Computed values

| Formula | System | Method | Remark | Result |
|---|---|---|---|---|
| free pair of neutral magnesium and yttrium atoms | energies in the center-of-mass system, collision at zero impact parameter, lowest state found | scalar-relativistic MP2 | not checked against measurements | closest-approach distance at 30 eV 1.338 Å; closest-approach distance at 100 eV 0.996 Å; closest-approach distance at 300 eV 0.718 Å; closest-approach distance at 1000 eV 0.4956 Å; closest-approach distance at 3000 eV 0.3231 Å |
| free pair of neutral oxygen and krypton atoms | energies in the center-of-mass system, collision at zero impact parameter, lowest state found | scalar-relativistic MP2 | not checked against measurements | closest-approach distance at 1000 eV 0.4199 Å; closest-approach distance at 3000 eV 0.2717 Å |
| free pair of neutral lithium and tungsten atoms | energies in the center-of-mass system, collision at zero impact parameter, lowest state found | scalar-relativistic MP2 | not checked against measurements; lacks spin-orbit coupling, which matters here | closest-approach distance at 10 eV 1.251 Å; closest-approach distance at 30 eV 0.995 Å; closest-approach distance at 100 eV 0.740 Å |
| free pair of neutral niobium and tungsten atoms | energies in the center-of-mass system, collision at zero impact parameter, lowest state found | scalar-relativistic PBE0 | not checked against measurements; lacks spin-orbit coupling, which matters here | closest-approach distance at 1 eV 1.678 Å; closest-approach distance at 3 eV 1.624 Å; closest-approach distance at 10 eV 1.513 Å; closest-approach distance at 30 eV 1.360 Å; closest-approach distance at 100 eV 1.147 Å |
| an isolated pair of neutral C and La atoms | lowest electronic state found, head-on collision, by centre-of-mass energy | scalar-relativistic r2SCAN | not checked against measurements | closest-approach distance at 300 eV 0.651 Å; closest-approach distance at 1000 eV 0.4385 Å; closest-approach distance at 3000 eV 0.2799 Å |
| free pair of neutral magnesium and antimony atoms | energies in the center-of-mass system, collision at zero impact parameter, lowest state found | scalar-relativistic LDA | not checked against measurements | closest-approach distance at 1 eV 2.024 Å; closest-approach distance at 3 eV 1.871 Å; closest-approach distance at 10 eV 1.607 Å; closest-approach distance at 30 eV 1.306 Å; closest-approach distance at 100 eV 1.007 Å; closest-approach distance at 300 eV 0.772 Å |
| free pair of neutral lutetium and bismuth atoms | energies in the center-of-mass system, collision at zero impact parameter, lowest state found | scalar-relativistic LDA | not checked against measurements | closest-approach distance at 300 eV 1.025 Å; closest-approach distance at 1000 eV 0.779 Å; closest-approach distance at 3000 eV 0.588 Å |
| free pair of neutral chlorine and zirconium atoms | energies in the center-of-mass system, collision at zero impact parameter, lowest state found | scalar-relativistic Hartree-Fock | not checked against measurements | closest-approach distance at 1000 eV 0.541 Å; closest-approach distance at 3000 eV 0.3692 Å |
| free pair of neutral potassium and scandium atoms | energies in the center-of-mass system, collision at zero impact parameter, lowest state found | scalar-relativistic Hartree-Fock | not checked against measurements | closest-approach distance at 3000 eV 0.3122 Å |
| free pair of neutral aluminum and phosphorus atoms | energies in the center-of-mass system, collision at zero impact parameter, lowest state found | scalar-relativistic CCSD(T) | not checked against measurements | closest-approach distance at 1000 eV 0.3913 Å; closest-approach distance at 3000 eV 0.2381 Å |
| an isolated pair of neutral C and Ag atoms | lowest electronic state found, head-on collision, by centre-of-mass energy | scalar-relativistic CCSD(T) | not checked against measurements | closest-approach distance at 1000 eV 0.4127 Å; closest-approach distance at 3000 eV 0.2656 Å |
| free pair of neutral beryllium and boron atoms | energies in the center-of-mass system, collision at zero impact parameter, lowest state found | scalar-relativistic r2SCAN | not checked against measurements | closest-approach distance at 1 eV 1.305 Å; closest-approach distance at 3 eV 1.206 Å; closest-approach distance at 10 eV 1.008 Å; closest-approach distance at 30 eV 0.715 Å; closest-approach distance at 100 eV 0.4464 Å; closest-approach distance at 300 eV 0.2814 Å |
| free pair of neutral lithium and nickel atoms | energies in the center-of-mass system, collision at zero impact parameter, lowest state found | scalar-relativistic Hartree-Fock | not checked against measurements | closest-approach distance at 3 eV 1.630 Å; closest-approach distance at 10 eV 1.148 Å; closest-approach distance at 30 eV 0.853 Å; closest-approach distance at 100 eV 0.612 Å; closest-approach distance at 300 eV 0.4183 Å; closest-approach distance at 1000 eV 0.2613 Å |
| free pair of neutral titanium and tellurium atoms | energies in the center-of-mass system, collision at zero impact parameter, lowest state found | scalar-relativistic PBE0 | not checked against measurements | closest-approach distance at 1000 eV 0.610 Å; closest-approach distance at 3000 eV 0.4252 Å |
| free pair of neutral vanadium and rhodium atoms | energies in the center-of-mass system, collision at zero impact parameter, lowest state found | scalar-relativistic CCSD(T) | not checked against measurements | closest-approach distance at 30 eV 1.223 Å; closest-approach distance at 100 eV 1.006 Å; closest-approach distance at 300 eV 0.800 Å; closest-approach distance at 3000 eV 0.4116 Å |
| an isolated pair of neutral Te and Ir atoms | lowest electronic state found, head-on collision, by centre-of-mass energy | scalar-relativistic PBE0 | not checked against measurements; lacks spin-orbit coupling, which matters here | closest-approach distance at 1 eV 1.906 Å; closest-approach distance at 3 eV 1.844 Å; closest-approach distance at 10 eV 1.704 Å; closest-approach distance at 30 eV 1.515 Å; closest-approach distance at 100 eV 1.262 Å |